Calculated properties

crystal & symmetry & system & functional & remark & result \\
\hline
Ca$_3$Y & Cmmm & at 8 GPa & GAM & - & calculated band gap 0.0 eV \\
LiNbO3-type ZnGeO$_3$ & - & at 3 GPa & DFT (r2SCAN) & - & hole mass (harmonic mean over directions) 2.455 m_e \\
Mg2V3O8 & C2/m & - & DFT (r2SCAN) & - & formation energy -2.8 eV per atom \\
Cr$_3$FeCo$_4$ & Pmm2 & - & MEAM (force field) & - & volume 11 Å³ per atom \\
MoSi$_7$C$_8$ & P3m1 & - & PBEsol+DMFT & - & largest lasting moment of a d shell in the paramagnet 0.153 μB; largest instantaneous moment of a d shell 1.743 μB; mass enhancement of the quasiparticles 1.125 \\
ScNi7O12 & Im-3 & - & DFT (r2SCAN) & - & formation energy -1.3 eV per atom \\
Hg$_2$Mg$_2$SeTe$_3$ & P3m1 & - & PET-OMat-S (machine-learned potential) & - & shear modulus (Hill average) 12.24 GPa; Young's modulus (Hill average) 32.92 GPa; elastic constant C11 52.94 GPa; elastic constant C12 29.61 GPa; elastic constant C13 23.47 GPa; elastic constant C33 58.96 GPa \\
YNi$_4$SnAl$_2$ & R$\bar{3}$m & - & hybrid DFT (HSE06) & - & lowest optical phonon at the zone centre (negative if imaginary) 83.62 cm⁻¹ \\
BaInAlO4 & I4mm & - & SCAN+rVV10 & - & formation energy -2.6 eV per atom \\
RhSi$_2$ & Fm$\bar{3}$m & on the lattice of RhGe2 & DFT (PBEsol) & - & bulk modulus 94 GPa \\
NiAg$_3$ & P6$_3$/mmc & - & DFT (PBEsol) & - & calculated band gap 0.0 eV \\
La$_3$Hg$_3$Bi$_4$ & I$\bar{4}$3d & on the lattice of La3Au3Bi4 & DFT (r2SCAN) & - & density of states within about 0.4 eV of the Fermi level 0.517 states/eV per atom \\
Sc$_2$Co$_3$In & P6$_3$/mmc & - & DFT (LDA) & - & net magnetic moment 0.4 μB per atom \\
LaAu$_5$ & F$\bar{4}$3m & - & vdW-DF-C09 & - & bulk modulus 153 GPa \\
Sr3Mg2Ag2Bi4 & P-3m1 & +2.4% biaxial strain in the (0001) plane & DFT (r2SCAN) & - & volume 32 Å³ per atom \\
Fe4IrPdSi2 & P-4m2 & - & TM & - & density of states within about 0.2 eV of the Fermi level 0.528 states/eV per atom; spin polarisation near the Fermi level -11.83 %; largest spin moment on one atom 2.786 μB \\
CoAu4Ni2Cu & P4mm & - & optB86b-vdW & doubtful: it includes the strain energy of another functional's geometry & formation energy 0.1 eV per atom \\
Ti$_2$ZrMoS$_8$ & P2/m & -1.5% uniaxial strain along [100] & rVV10 & - & density of states within about 0.4 eV of the Fermi level 0.420 states/eV per atom; spin polarisation near the Fermi level 5.07 %; largest spin moment on one atom 0.464 μB; energy relative to the unstrained cell 1.751 meV/atom; uniaxial stress, positive in tension -1.855 GPa \\
HgPbF$_6$ & R$\bar{3}$ & - & DFT (PBEsol) & - & calculated smallest direct gap 1.262 eV \\
Hf2ZnC & P63/mmc & - & DFT (LDA) & - & density of states within about 0.2 eV of the Fermi level 0.619 states/eV per atom \\
V8Au & I4/mmm & -1% uniaxial strain along [001] & MACE-MPA-0 (machine-learned potential) & - & energy relative to the unstrained cell 0.713 meV/atom; uniaxial stress, positive in tension -1.641 GPa \\
NaAc$_2$FeSe$_6$ & Fm$\bar{3}$m & - & DFT (LDA) & - & net magnetic moment 0.2 μB per atom \\
Fe$_4$PtPdNi$_2$ & Cmmm & - & DFT (PBEsol) & - & longest distance from Pt to its first shell of neighbours 2.614 Å \\
Ge3Bi6SbAs2 & C2/m & - & DFT (r2SCAN) & - & density 8.796 g/cm³; mean distance to the nearest neighbour 2.972 Å; lattice constant a 7.473 Å; lattice constant b 12.74 Å; lattice constant c 7.319 Å; β of the conventional cell 109.2 ° \\